First-principles data

With PBEsol + Landauer transport, we obtain for substitutional Co on Al sites at the Σ3 (112)[11̄0] STGB in CsCl-structured RuAl (1.15 solute atoms per nm²) (remark: the same calculation in r2SCAN missed its lab check on pure metals' clean boundaries; what a magnetic solute adds depends strongly on the functional; the functionals differ on the solute's moment; may not be converged) a spin-up specific resistance of 1.55 fΩ m² and a spin-down resistance-area product of 1.65 fΩ m².
With PBEsol + Landauer transport, we obtain for Co at the Σ11 (113)[1-10] symmetric tilt grain boundary in fcc Cu (substituting for Cu, 4.72 solute atoms per nm²) (remark: the same calculation in r2SCAN missed its lab check on pure metals' clean boundaries; the solute hardly binds there; the solute's site lies off the boundary plane; the functionals differ widely on the added resistance; what a magnetic solute adds depends strongly on the functional; may not be converged) a spin-up specific resistance of 0.212 fΩ m² and a spin-down resistance-area product of 1.51 fΩ m².
With r2SCAN + Landauer transport, we obtain for Co at a (101̄3)[12̄10] STGB in hcp Ru (substituting for Ru, 1.5 solute atoms per nm²) (remark: this method missed its lab check on pure metals' clean boundaries; the functionals differ widely on the added resistance; what a magnetic solute adds depends strongly on the functional; the functionals differ on the solute's moment; may not be converged) a spin-up specific resistance of 0.723 fΩ m² and a spin-down resistance-area product of 0.650 fΩ m².
With PBEsol + Landauer transport, we obtain for the fcc Rh(111) / 6 atomic planes of rock-salt TiN(001) / fcc Rh(111) junction (listed from the bottom up, matched at 16:11:16 surface cells, strained by up to 1.6%, each crystal's close-packed rows turned from the last one's by 4° then 4°, the two leads twinned) (remark: the same calculation in r2SCAN missed its lab check on sharp joins of pure metals; an idealized interface; its magnetic state is unsure) a spin-up specific resistance of 7.62 fΩ m² and a spin-down resistance-area product of 7.62 fΩ m².
With LDA + Landauer transport, we obtain for Ni at the Σ11 (113)[11̄0] symmetric tilt grain boundary in fcc Rh (substituting for Rh, 1.19 solute atoms per nm²) (remark: the same calculation in r2SCAN missed its lab check on pure metals' clean boundaries; what a magnetic solute adds depends strongly on the functional; the functionals differ on the solute's moment; may not be converged; its magnetic state is unsure) a spin-up specific resistance of 0.433 fΩ m² and a spin-down resistance-area product of 0.433 fΩ m².
With r2SCAN + Landauer transport, we obtain for the bcc Mo(110) / 45.5 O atoms per nm² / hcp Ru(0001) junction (listed from the bottom up, matched at 14:15 surface cells, strained by up to 1.4%, each crystal's close-packed rows turned from the last one's by 11°) (remark: this method missed its lab check on sharp joins of pure metals; an idealized interface; a lower structure may exist) a spin-up specific resistance of 23.5 fΩ m² and a spin-down resistance-area product of 23.9 fΩ m².
Calculations on the Mo/Mo via interface, bcc (110) on both sides, with 55.2 O atoms/nm² at the interface (listed from the bottom up, close-packed rows parallel) with LDA + Landauer transport (remark: the same calculation in r2SCAN missed its lab check on sharp joins of pure metals; an idealized interface; a lower structure may exist) yield a spin-up specific resistance of 16.5 fΩ m² and a spin-down resistance-area product of 19.1 fΩ m².
Calculations on the B20 CoSi(001) / 4 atomic planes of rock-salt TiN(001) / B20 CoSi(001) junction (listed from the bottom up, matched at 1:2:1 surface cells, strained by up to 2.4%, each crystal's close-packed rows turned from the last one's by 23° then 23°) with PBEsol + Landauer transport (remark: the same calculation in r2SCAN missed its lab check on sharp joins of pure metals; an idealized interface; sensitive to the cell, as the crystal has few channels; its magnetic state is unsure) yield a spin-up specific resistance of 486 fΩ m² and a spin-down resistance-area product of 483 fΩ m².
Calculations on Ni-site Co in the Σ5 (310)/[001] symmetric tilt GB of NiAl with the CsCl structure (3.86 solute atoms per nm²) with r2SCAN + Landauer transport (remark: this method missed its lab check on pure metals' clean boundaries; the solute hardly binds there; the solute's site lies off the boundary plane; what a magnetic solute adds depends strongly on the functional; the functionals differ on the solute's moment; may not be converged) yield a spin-up specific resistance of 1.16 fΩ m² and a spin-down resistance-area product of 2.21 fΩ m².
Calculations on the hcp–bcc heterophase boundary joining Ti(0001) to Mo(110) (the lowest in energy of 3 small samples, listed from the bottom up, matched at 14:15 surface cells, strained by up to 0.7%, close-packed rows parallel, with about 25% of the atoms exchanged at random between the two interfacial planes) with PBEsol + Landauer transport (remark: the same calculation in r2SCAN missed its lab check on sharp joins of pure metals; the mixing is imposed, and needn't be stable; may not be converged; its magnetic state is unsure) yield a spin-up specific resistance of 4.19 fΩ m² and a spin-down resistance-area product of 4.19 fΩ m².
With r2SCAN + Landauer transport, we obtain for the C11b MoSi₂(110)/Cl/C11b MoSi₂(110) junction with 11.3 Cl atoms/nm² (listed from the bottom up, close-packed rows parallel) (remark: this method missed its lab check on sharp joins of pure metals; an idealized interface; sensitive to the cell, as the crystal has few channels) a spin-up specific resistance of 244 fΩ m² and a spin-down resistance-area product of 284 fΩ m².
Calculations on the (112̄3)[11̄00] symmetric tilt grain boundary of hcp Ti with PBEsol + Landauer transport (remark: the same calculation in r2SCAN missed its lab check; may depend on the cell's size; its magnetic state is unsure) yield a spin-up specific resistance of 8.96 fΩ m² and a spin-down resistance-area product of 8.95 fΩ m².
With LDA + Landauer transport, we obtain for Σ5 (210)[001] symmetric tilt grain boundary of Cu3Au-type Al₃Sc with substitutional Mn on Sc sites (0.89 solute atoms per nm²) (remark: the same calculation in r2SCAN missed its lab check on pure metals' clean boundaries; what a magnetic solute adds depends strongly on the functional; may not be converged) a spin-up specific resistance of 3.57 fΩ m² and a spin-down resistance-area product of 3.10 fΩ m².
Calculations on the hcp–bcc heterophase boundary joining Ti(0001) to W(110) (listed from the bottom up, matched at 14:15 surface cells, strained by up to 1%, close-packed rows parallel) with LDA + Landauer transport (remark: the same calculation in r2SCAN missed its lab check; an idealized interface; may not be converged; its magnetic state is unsure) yield a spin-up specific resistance of 5.39 fΩ m² and a spin-down resistance-area product of 5.39 fΩ m².
With PBEsol + Landauer transport, we obtain for the hcp Ti(0001) / Al-terminated θ-CuAl2(110) junction (listed from the bottom up, matched at 3:1 surface cells, strained by up to 3%, close-packed rows parallel) (remark: the same calculation in r2SCAN missed its lab check on sharp joins of pure metals; an idealized interface; may not be converged; its magnetic state is unsure) a spin-up specific resistance of 13.2 fΩ m² and a spin-down resistance-area product of 13.2 fΩ m².
Calculations on the C54 TiSi2(001) / 4 atomic planes of hcp Ti(0001) / C54 TiSi2(001) junction (listed from the bottom up, matched at 7:19:7 surface cells, strained by up to 1.2%, each crystal's close-packed rows turned from the last one's by 11° then 11°, with a the shortest axis and c the longest) with PBEsol + Landauer transport (remark: the same calculation in r2SCAN missed its lab check on sharp joins of pure metals; an idealized interface; its magnetic state is unsure; a lower structure may exist) yield a spin-up specific resistance of 7.30 fΩ m² and a spin-down resistance-area product of 7.30 fΩ m².